DFT results

Task: estimate the HSEsol result for Al4C3 (C2/m) (ε_biaxial = +1.2%, strain plane (11-20)).
Answer: computed maximum bandgap in the neighbourhood of the Fermi energy 2.005 eV and computed energy of the lowest unoccupied state relative to the highest occupied state 2.005 eV
Measurements on unstrained Al4C3 (R-3m) find a band gap of 3.0 eV (approximate value).

Q: What does PBE give for CsRb3Pt2Cl12 (P-4m2)?
A: The formation energy from the elements is -1.29 eV/atom.

Task: estimate the revPBE result for Pd2CoMn(110) surface (Pmmm) (d_slab = 8.9 Å).
Answer: electronic DOS in a window of about ±0.2 eV centered on the Fermi energy 0.978 states/eV per atom, spin polarization ratio near the Fermi energy -65.74 % and maximum site-projected spin moment 4.001 Bohr magnetons

Q: What does PBE+D3(BJ) give for a neutral sulfur vacancy defect (Vac_{S}) (site 2 of 4) in WSSe (P3m1) (supercell size: 36 atoms)?
A: The average nearest-neighbor outward relaxation at the defect site is -0.043 Å and the largest displacement of a host atom is 0.044 Å.

Q: What does PBE give for the (001) surface of Ni (Fm-3m) (5.2 Å film)?
A: The electron work function is 4.92 eV.
Experiment gives the (001) surface of Ni (Fm-3m) a work function of 5.22 eV ((001) face).

Task: estimate the r2SCAN+D3(BJ) result for an antimony-on-tellurium substitution (Sb_{Te}) (site 3 of 5) in Mo2W2Se3Te5 (Pm) (20% Sb substitution).
Answer: a 6.166 Å, unit cell dimension b 3.388 Å, unit cell dimension c 13.55 Å, average bond length at the dopant site (3 nearest neighbors) 2.742 Å and relative change in volume per atom -1.760 %

Q: What does PBE give for a (11-20) film of ZnSiPAs (about 8 Å thick (on the ordered crystal's own axes), with Sb for the outermost As)?
A: The electron work function is 4.75 eV.

Task: estimate the AM05 result for Mo6BaS8 (R-3).
Answer: electronic DOS in a window of about ±0.4 eV centered on the Fermi energy 0.493 states/eV per atom

Q: What does LDA give for a free-standing 2D crystal of W2S3Se (P21/m) (2 layers thick)?
A: The EA is 4.36 eV.

Q: What does LAK give for SnPbS2(10-10) surface (R-3m) (d_slab = 5.9 Å)?
A: The EA is 3.83 eV.

Task: estimate the PBE result for a fluorine-on-oxygen substitution (F_{O}) (site 1 of 2) in SnSiO4 (C2221) (1 in every 16 substituted).
Answer: a 7.449 Å, unit cell dimension b 7.606 Å, unit cell dimension c 7.837 Å, mean shortest interatomic distance from the doping site 1.627 Å and relative change in volume per atom 5.530 %

Q: What does PBE give for wurtzite AlN(11-20) surface (d_slab = 9.4 Å)?
A: The ionization potential is 5.82 eV.
Experiment gives AlN (P63mc) an ionisation energy of 9.5 eV (air-exposed epitaxial film, unchanged after sputter and anneal, synchrotron ARUPS).

Task: estimate the PBE result for a mercury-on-aluminum substitution (Hg_{Al}) (6-fold site) in theta-Al2O3 (1 in every 12 substituted).
Answer: a 12.05 Å, unit cell dimension b 3.014 Å, unit cell dimension c 5.758 Å, average bond length at the dopant site (6 nearest neighbors) 2.261 Å and relative change in volume per atom 5.098 %

Task: estimate the PBEsol result for PtNi3 (Cmmm).
Answer: a 5.088 Å, unit cell dimension b 7.088 Å and unit cell dimension c 2.608 Å

Task: estimate the r2SCAN result for Zn3HgTe2Se2 (Cm).
Answer: computed E_gap 0.73 eV

Q: What does PBE give for InAgAu3(11-20) surface (P3m1) (d_slab = 9.2 Å)?
A: The electron work function is 4.62 eV.

Task: estimate the PET-OMat-S (machine-learned potential) result for FeAsS(001) surface (P21/c) (d_slab = 5.3 Å).
Answer: surface energy per unit area 0.87 J/m^2

Task: estimate the MACE-MPA-0 (machine-learned potential) result for Ca3Sr (Pm-3m).
Answer: G_Hill 6.75 GPa, modulus of elasticity (Hill average) 17.73 GPa, mixing energy relative to Sr and Ca in the Fm-3m structure 12.36 meV atom⁻¹, Poisson's ratio from the Hill-averaged bulk and shear moduli 0.313, polycrystalline longitudinal sound velocity 3.611 km/s and polycrystalline shear wave velocity 1.886 km/s

Q: What does PBEsol give for the (100) surface of NaNO2 (Imm2) (8.9 Å film)?
A: The surface energy per unit area is 0.19 J/m^2.

Q: What does SevenNet-0 (machine-learned potential) give for Pt3Sr2O8 (R-3m)?
A: The elastic modulus C44 is 34.40 GPa, the highest phonon frequency at q = 0 for the cell used in the calculation is 584.9 cm^-1, the Poisson's ratio from the Hill-averaged bulk and shear moduli is 0.361, the polycrystalline longitudinal sound velocity is 4.732 km/s, the polycrystalline shear wave velocity is 2.208 km/s and the elastic Debye temperature θ_D is 302.2 K.

Task: estimate the PBEsol result for a neutral copper-on-aluminum antisite defect (Cu_{Al}) (site 3 of 4) in Al7Cu (C2/m) (32-atom simulation cell, Cu-rich chemical potentials).
Answer: formation energy E_f -0.18 eV

Task: estimate the r2SCAN+rVV10 result for delafossite CoPtO2(11-20) surface (d_slab = 5.7 Å) (remark: doubtful: it includes the strain energy of another functional's geometry).
Answer: surface energy per unit area 2.29 J/m^2

Q: What does PBEsol give for CdGeZn2Sn2O8 (C2/m)?
A: The mean bond length at the Cd site for 6-fold coordination is 2.282 Å and the mean bond length at the Ge site for 6-fold coordination is 2.245 Å.

Task: estimate the LAK result for a neutral O vacancy (next to 2 Ti) in Sr2NbTiO6 (P4/mmm) (30-atom cell).
Answer: electronic DOS in a window of about ±0.4 eV centered on the Fermi energy 0.288 states/eV per atom